Computed values

crystal & symmetry & case & method & intragrain lattice thermal conductivity along a for a grain size of 100 nm [W/m·K] & κL ∥ b (within one 100 nm grain) [W/m·K] & lattice thermal conductivity along the c axis within a single 100 nm grain [W/m·K] \\
\hline
Ca₂Se₃O₈ & P1̄ & 300 K & r2SCAN meta-GGA & 1.4 & 0.90 & 1.3 \\
SnHgTlKTe₄ & I222 & 300 K & r2SCAN+rVV10 & 0.41 & 0.27 & 0.25 \\